Computed values

Compound  Symmetry  Case  Method  Result  lab value
Mn4Ir3Ga  Pmmm  -  r2SCAN  D_calc 12.92 g/cm^3; cohesive energy 5.03 eV atom⁻¹; electronic density of states at the Fermi level N(E_F) 0.53 per eV per atom  -
BeSi2O5  Pnma  -  r2SCAN  D_calc 3.38 g/cm^3; energy relative to the most stable decomposition products 147 meV atom⁻¹; cohesive energy 6.29 eV atom⁻¹  -
SrCoN  I4/mmm  -  r2SCAN  D_calc 4.92 g/cm^3; energy relative to the most stable decomposition products 62 meV atom⁻¹; cohesive energy 4.30 eV atom⁻¹  -
Nb2VGa  P42/mmc  -  r2SCAN  D_calc 7.78 g/cm^3; energy relative to the most stable decomposition products 99 meV atom⁻¹; cohesive energy 5.30 eV atom⁻¹; electronic density of states at the Fermi level N(E_F) 1.19 per eV per atom  -
Ba3Mo2As4  C2/c  -  r2SCAN  D_calc 5.54 g/cm^3; energy relative to the most stable decomposition products 174 meV atom⁻¹; cohesive energy 4.01 eV atom⁻¹  -
SrNiO2  Cmcm  -  r2SCAN+U  D_calc 5.36 g/cm^3; energy relative to the most stable decomposition products 128 meV atom⁻¹  -
CoBi3  P2/c  nonmagnetic calculation  r2SCAN+rVV10  D_calc 10.31 g/cm^3; cohesive energy 2.89 eV atom⁻¹; electronic density of states at the Fermi level N(E_F) 0.839 per eV per atom  -
BaBiCuF7  P21/c  -  r2SCAN  D_calc 6.33 g/cm^3; energy relative to the most stable decomposition products 11 meV atom⁻¹; cohesive energy 4.30 eV atom⁻¹  -
LaW2N3  I4/mmm  -  r2SCAN  D_calc 10.88 g/cm^3; energy relative to the most stable decomposition products 209 meV atom⁻¹; cohesive energy 6.51 eV atom⁻¹; electronic density of states at the Fermi level N(E_F) 0.35 per eV per atom  -
MnNi2Al2  I4mm  -  r2SCAN  D_calc 6.03 g/cm^3; energy relative to the most stable decomposition products 53 meV atom⁻¹; cohesive energy 4.44 eV atom⁻¹; electronic density of states at the Fermi level N(E_F) 0.45 per eV per atom  -
Sn2IrO6  Pmn21  -  r2SCAN+rVV10  D_calc 8.44 g/cm^3; energy relative to the most stable decomposition products 10 meV atom⁻¹; cohesive energy 5.13 eV atom⁻¹; electronic density of states at the Fermi level N(E_F) 0.16 per eV per atom  -
Zn3HfPN5  Pmmn  -  r2SCAN+rVV10  D_calc 6.60 g/cm^3; energy relative to the most stable decomposition products 317 meV atom⁻¹; cohesive energy 4.46 eV atom⁻¹; electronic density of states at the Fermi level N(E_F) 0.06 per eV per atom  -
SrMnN2  P21/c  -  r2SCAN  D_calc 4.81 g/cm^3; energy relative to the most stable decomposition products 32 meV atom⁻¹; cohesive energy 4.46 eV atom⁻¹; electronic density of states at the Fermi level N(E_F) 0.12 per eV per atom  -
Sc2Te3  P-31m  -  r2SCAN+rVV10  D_calc 5.25 g/cm^3; cohesive energy 4.59 eV atom⁻¹  Sc2Te3 (Sc2Te3 type, rhombohedral, R-3m): density = 5.26 g/cm³ (298 K); Sc2Te3 (phase not stated): cohesive energy = 4.38 eV per atom (heats of formation)
SmAgUO5  Cc  -  r2SCAN  D_calc 7.60 g/cm^3; energy relative to the most stable decomposition products 53 meV atom⁻¹  -
MnHfO3  R3c  -  r2SCAN+U  D_calc 7.76 g/cm^3; energy relative to the most stable decomposition products 15 meV atom⁻¹  -
1T-HfS2  P-3m1  nonmagnetic calculation  r2SCAN+rVV10  D_calc 6.00 g/cm^3; cohesive energy 6.09 eV atom⁻¹  HfS2 (P-3m1): density = 6.03 g/cm³
Ba4CoS5  Pnma  -  r2SCAN  D_calc 4.37 g/cm^3; energy relative to the most stable decomposition products 54 meV atom⁻¹; cohesive energy 4.75 eV atom⁻¹  -
GaMoSbSe5  P1  -  r2SCAN+rVV10  D_calc 5.74 g/cm^3; energy relative to the most stable decomposition products 39 meV atom⁻¹; cohesive energy 3.72 eV atom⁻¹  -
AgAu2BiO  P21/c  -  r2SCAN+rVV10  D_calc 13.19 g/cm^3; energy relative to the most stable decomposition products 48 meV atom⁻¹; cohesive energy 3.68 eV atom⁻¹; electronic density of states at the Fermi level N(E_F) 0.19 per eV per atom  -
Cs40Na10CrAg9Bi20  P-1  -  r2SCAN  D_calc 4.69 g/cm^3; energy relative to the most stable decomposition products 17 meV atom⁻¹; cohesive energy 1.87 eV atom⁻¹  -
NiCuAuSe  Immm  -  r2SCAN+rVV10  D_calc 10.87 g/cm^3; energy relative to the most stable decomposition products 23 meV atom⁻¹; cohesive energy 4.07 eV atom⁻¹; electronic density of states at the Fermi level N(E_F) 0.19 per eV per atom  -
Cu2MoO5  Cmce  -  r2SCAN+U  D_calc 4.66 g/cm^3; energy relative to the most stable decomposition products 41 meV atom⁻¹  -
Ba2FeCo3As4  Cm  -  r2SCAN  D_calc 6.53 g/cm^3; energy relative to the most stable decomposition products 28 meV atom⁻¹; cohesive energy 4.08 eV atom⁻¹; electronic density of states at the Fermi level N(E_F) 0.48 per eV per atom  -
NiAlTaO6  P-31m  -  r2SCAN+U  D_calc 7.02 g/cm^3; energy relative to the most stable decomposition products 94 meV atom⁻¹  -
TlYbZnCl7  P-1  -  r2SCAN  D_calc 3.87 g/cm^3; energy relative to the most stable decomposition products 18 meV atom⁻¹; cohesive energy 3.10 eV atom⁻¹  -
Sr5C2Te  P-6m2  -  r2SCAN  D_calc 2.92 g/cm^3; energy relative to the most stable decomposition products 223 meV atom⁻¹; cohesive energy 3.67 eV atom⁻¹; electronic density of states at the Fermi level N(E_F) 0.46 per eV per atom  -
GaNb3N6  P1  -  r2SCAN  D_calc 5.73 g/cm^3; energy relative to the most stable decomposition products 63 meV atom⁻¹; cohesive energy 6.01 eV atom⁻¹  -
Ca2PtGeP4  P2/m  -  r2SCAN  D_calc 4.34 g/cm^3; energy relative to the most stable decomposition products 349 meV atom⁻¹; cohesive energy 4.01 eV atom⁻¹; electronic density of states at the Fermi level N(E_F) 0.36 per eV per atom  -
Y2ScZrO5N  P1  -  r2SCAN  D_calc 5.12 g/cm^3; energy relative to the most stable decomposition products 85 meV atom⁻¹; cohesive energy 7.13 eV atom⁻¹  -
La2MoO5  Pnma  -  r2SCAN  D_calc 5.87 g/cm^3; energy relative to the most stable decomposition products 109 meV atom⁻¹; cohesive energy 6.54 eV atom⁻¹  -
Zn3ZrS5  Pmn21  nonmagnetic calculation  r2SCAN+rVV10  D_calc 4.11 g/cm^3; cohesive energy 4.16 eV atom⁻¹  -